Calculated properties

C₂H₂/D0_23-ZrAl₃(110) (Al-terminated) | optB88-vdW//rev-vdW-DF2 (remark: the same calculation in rev-vdW-DF2 missed its lab check) | binding energy to the surface (negative if bound) -2.47 eV | formation energy relative to CH₄(g) and H₂(g) 1.96 eV
MoO₂F₂ adsorbed on Mo(110) already carrying 10.7 Si adatoms per square nanometre, in-plane cell area 1.12 nm² | r2SCAN+rVV10//rev-vdW-DF2 (remark: the same calculation in rev-vdW-DF2 missed its lab check on clean surfaces; the surface itself rearranges; an adsorbed state may be short-lived) | binding energy to the surface (negative if bound) -2.94 eV
atomic I adsorbed on Ru(0001) precovered with 1.9 (MeCp) per nm², 1.59 nm² cell | RPBE//rev-vdW-DF2 (remark: the same calculation in rev-vdW-DF2 missed its lab check on clean surfaces) | binding energy to the surface (negative if bound) -2.87 eV
NO adsorbed on Rh(111) already carrying 6.0 Cl adatoms per square nanometre, in-plane cell area 1.01 nm² | optB88-vdW//rev-vdW-DF2 (remark: the same calculation in rev-vdW-DF2 missed its lab check on clean surfaces) | binding energy to the surface (negative if bound) -2.23 eV | weakening of adsorption relative to the clean surface (positive if weaker) 0.37 eV
Hf(NMe2)4 adsorbed on Ge(110), with one H on each top Ge atom, adsorbed without dissociation, 0.74/nm² | HSE06-D3//r2SCAN+rVV10 (remark: not checked against measurements) | ΔE_ads (negative means binding) -0.73 eV
Ta(NMe2)5 adsorbed on bare GaN(10-10), adsorbed without dissociation, 0.55/nm² | HSE06-D3//r2SCAN+rVV10 (remark: not checked against measurements; at best metastable, as a reacted form is lower in r2SCAN+rVV10) | ΔE_ads (negative means binding) -2.72 eV
CO on CO-precovered Ir(211) (precoverage 9.1 nm⁻²), in-plane cell area 1.09 nm² | r2SCAN+rVV10//rev-vdW-DF2 (remark: the same calculation in rev-vdW-DF2 missed its lab check on clean surfaces) | binding energy to the surface (negative if bound) -1.87 eV | weakening of adsorption relative to the clean surface (positive if weaker) 0.85 eV